Calculated properties

Q: What does r2SCAN molecular dynamics give for the recoil ejection of AlF from the surface of reconstructed OH-terminated amorphous Al₂O₃ surface after OH-to-F exchange at 5.4 nm⁻² (single trajectory, E_recoil = 21.57 eV, AlF with its bridging ligands kicked collectively along the outward normal, 3 Al–O + 1 F–Al bonds to the surface, Al depth 2.24 Å below the top atom, cell area 1.11 nm², 0 K, leaving fragment = kicked atoms + ligands still attached − any lost) (remark: a learned potential made the glass)?
A: The retarding force on the leaving fragment at 5.72 fs is 3.94 eV/Å, the retarding force on the leaving fragment at 11.66 fs is 4.06 eV/Å, the retarding force on the leaving fragment at 16.81 fs is 5.12 eV/Å, the retarding force on the leaving fragment at 24.27 fs is 6.22 eV/Å, the retarding force on the leaving fragment at 30.82 fs is 6.78 eV/Å and the retarding force on the leaving fragment at 39.83 fs is 7.22 eV/Å.

Q: What does r2SCAN molecular dynamics give for the recoil ejection of CuH from the surface of initially bare Cu(111), then modified (added H: 13.7 per nm²) (kick along the outward normal to the group CuH as a whole with ligands that it shared with its neighbours, which has 9 Cu-Cu, 2 Cu-H and 2 H-Cu bonds to the surface and whose Cu lies 0.79 Å below the highest atom, 0.66 nm² cell at 0 K, one trajectory after a recoil of 5.716 eV, the departing fragment being the kicked atoms with any ligands that hung on them, less any that have broken away)?
A: The retarding force on the leaving fragment at 132.57 fs is 0.50 eV/Å and the retarding force on the leaving fragment at 180.97 fs is 0.17 eV/Å.

Task: estimate the r2SCAN molecular dynamics result for the recoil ejection of H3O from the surface of amorphous HfO2 with 6.7 OH per nm², then modified (added HCl: 6.7 per nm²) (kick along the outward normal to the group H3O as a whole, which has no covalent bonds to the surface and whose O lies 0.41 Å below the highest atom, 1.19 nm² cell at 0 K, one trajectory after a recoil of 3.361 eV, the departing fragment being the kicked atoms with any ligands that hung on them, less any that have broken away) (remark: may be off, as the trajectory didn't conserve energy well; a learned potential made the glass).
Answer: retarding force on the leaving fragment at 8.8 fs 1.01 eV/Å, retarding force on the leaving fragment at 18.9 fs 1.30 eV/Å, retarding force on the leaving fragment at 29.31 fs 1.54 eV/Å, retarding force on the leaving fragment at 43.31 fs 1.59 eV/Å, retarding force on the leaving fragment at 66.65 fs -5.26 eV/Å and retarding force on the leaving fragment at 86.06 fs 1.88 eV/Å

Task: estimate the r2SCAN molecular dynamics result for the recoil ejection of MoN from the surface of N/Mo(110) at a coverage of 4.8 atoms/nm² (MoN with its shared ligands kicked outward normal to the surface, its Mo bonded to 10 surface Mo and 1 surface N atoms, its N atoms making 2 bonds to surface Mo, Mo 0.94 Å under the uppermost atom, 0.84 nm², 0 K, one run at 10.92 eV recoil, fragment being the kicked atoms carrying any ligands that held on, minus any that split away).
Answer: retarding force on the leaving fragment at 13.41 fs 5.35 eV/Å, retarding force on the leaving fragment at 26.62 fs 4.26 eV/Å, retarding force on the leaving fragment at 43.37 fs 3.28 eV/Å, retarding force on the leaving fragment at 59.32 fs -2.47 eV/Å, retarding force on the leaving fragment at 78.97 fs 5.20 eV/Å and retarding force on the leaving fragment at 104.23 fs 4.34 eV/Å